First-principles data

[r2SCAN+rVV10 with HSE06 band edges] V2B3(010) [Cmcm] contact on SrHfO3(010) [Pnma] (remark: this method failed a lab check: a barrier's change between two metals on one substrate): ΦBn = 2.49 eV, ΦBp = 3.25 eV
[r2SCAN+rVV10 with HSE06 band edges] TaO2(100) [P4_2/mnm] contact on GaAs(110) [F-43m] (remark: this method failed a lab check: a barrier's change between two metals on one substrate): ΦBn = 1.03 eV, ΦBp = 0.274 eV
[r2SCAN+rVV10 with HSE06 band edges] TiSb2(112) [I4/mcm] contact on SrZn2As2(0001) [P-3m1] (remark: this method failed a lab check: a barrier's change between two metals on one substrate): ΦBn = 0.667 eV, ΦBp = 0.421 eV
[r2SCAN+rVV10 with HSE06 band edges] Al(111) [Fm-3m] contact on MgI2(0001) [P-3m1] (remark: this method failed a lab check: a barrier's change between two metals on one substrate): ΦBn = 1.26 eV, ΦBp = 2.88 eV
[r2SCAN+rVV10 with HSE06 band edges] P63/mmc Co(0001) on F-43m ZnS(111)A (remark: this method failed a lab check: a barrier's change between two metals on one substrate): ΦBn = 2.03 eV, ΦBp = 1.37 eV
[r2SCAN+rVV10 with HSE06 band edges] Y2SiO5(−111)/Ni(111) interface: ΦBn = 3.28 eV
[r2SCAN+rVV10 with HSE06 band edges] ZrN(100) [Fm-3m] contact on BaS(100) [Fm-3m] (remark: this method failed a lab check: a barrier's change between two metals on one substrate): ΦBn = 0.0151 eV, ΦBp = 3.05 eV
[r2SCAN+rVV10 with HSE06 band edges] Pm-3m YbHg(111) on F-43m AlSb(111)B, fit 2 (remark: this method failed a lab check: a barrier's change between two metals on one substrate): ΦBn = 0.781 eV, ΦBp = 0.773 eV
[r2SCAN+rVV10 with HSE06 band edges] Co(0001) on WO3(−101) (monoclinic tungsten trioxide structure): ΦBn = 0.0186 eV
[r2SCAN with hybrid band edges] a-La2Si2O7/GaN (remark: a learned potential made the glass; this method failed a lab check: barrier for electrons): conduction band offset (insulator relative to the semiconductor) = 2.63 eV
[r2SCAN+rVV10 with HSE06 band edges] In(101) [I4/mmm] contact on SrIn2P2(0001) [P6_3/mmc] (remark: this method failed a lab check: a barrier's change between two metals on one substrate): ΦBn = 0.861 eV, ΦBp = 0.142 eV
[r2SCAN+rVV10 with HSE06 band edges] AuSn(10-10) [P6_3/mmc] contact on KCl(100) [Fm-3m], lattice match 2 (remark: this method failed a lab check: a barrier's change between two metals on one substrate): ΦBn = 2.86 eV, ΦBp = 3.74 eV
[r2SCAN+rVV10 with HSE06 band edges] TiSi2(021) [Cmcm] contact on InF3(10-14) [R-3c] (remark: this method failed a lab check: a barrier's change between two metals on one substrate): ΦBn = 0.892 eV, ΦBp = 5.55 eV
[r2SCAN+rVV10 with HSE06 band edges] Co(0001) [P6_3/mmc] contact on AlF3(10-11) [R-3c] (remark: this method failed a lab check: a barrier's change between two metals on one substrate): ΦBn = 3.97 eV, ΦBp = 6.78 eV
[r2SCAN+rVV10 with HSE06 band edges] Hf(0001) [P6_3/mmc] contact on CdF2(111) [Fm-3m] (remark: this method failed a lab check: a barrier's change between two metals on one substrate): ΦBn = 0.198 eV, ΦBp = 5.03 eV
[r2SCAN+rVV10 with HSE06 band edges] La2BiO2(101) [I4/mmm] contact on GeO2(100) [P4_2/mnm] (remark: this method failed a lab check: a barrier's change between two metals on one substrate): ΦBn = -0.129 eV, ΦBp = 3.88 eV
[r2SCAN+rVV10 with HSE06 band edges] Ni(100) [Fm-3m] contact on LiF(100) [Fm-3m] (remark: this method failed a lab check: a barrier's change between two metals on one substrate): ΦBn = 5.92 eV, ΦBp = 5.93 eV
[r2SCAN+rVV10 with HSE06 band edges] P63/mmc Hf(10-10) on R-3m MgCN2(01-12) (remark: this method failed a lab check: a barrier's change between two metals on one substrate): ΦBn = 1.70 eV, ΦBp = 3.32 eV
[r2SCAN+rVV10 with HSE06 band edges] Hf3Si2(110) [P4/mbm] contact on CaO(100) [Fm-3m], lattice match 2 (remark: this method failed a lab check: a barrier's change between two metals on one substrate): ΦBn = 1.14 eV, ΦBp = 4.17 eV
[r2SCAN+rVV10 with HSE06 band edges] CaAg(001) [Cmcm] contact on NaCl(100) [Fm-3m] (remark: this method failed a lab check: a barrier's change between two metals on one substrate): ΦBn = 1.03 eV, ΦBp = 5.65 eV
[r2SCAN+rVV10 with HSE06 band edges] TaO2(101) [P4_2/mnm] contact on Al2O3(0001) [R-3c], lattice match 4 (remark: this method failed a lab check: a barrier's change between two metals on one substrate): ΦBn = 3.71 eV, ΦBp = 4.48 eV
[r2SCAN+rVV10 with HSE06 band edges] Ag(111)/monolayer MoSi2N4 junction (remark: this method failed a lab check: a barrier's change between two contacts, against spectra): ΦBn = 0.0878 eV, ΦBp = 2.29 eV
[r2SCAN with HSE06 band edges] Gd on CdTe(001) (remark: this method failed a lab check: a barrier's change between two contacts on one III–V crystal; this method failed a lab check: a barrier's change between two nitrides or other such compounds on Si or Ge; 4f levels left out): ΦBn = -0.145 eV, ΦBp = 1.39 eV
[r2SCAN+rVV10 with HSE06 band edges] Nb3Te(110) [Pm-3n] contact on Ta2O5(100) [C2/c] (remark: this method failed a lab check: a barrier's change between two metals on one substrate): ΦBn = 0.312 eV, ΦBp = 4.37 eV